Computed values

When tetragonal Cs2PbGeI2Br4 (I4/mmm) is calculated with r2SCAN meta-GGA (remark: doubtful: it includes the strain energy of another functional's geometry), the ΔE_mix vs. Fm-3m Cs2PbGeI6 and Fm-3m Cs2PbGeBr6 is 7.134 meV atom⁻¹.